DFT results

Task: estimate the ωB97X-D3(BJ) result for gaseous WCl5(NHtBu)⁺ (doublet, cation of: (tert-butylamido)pentachlorotungsten) (remark: the ion is at best metastable).
Answer: maximum bond angle θ(Cl-W-N) 174 degrees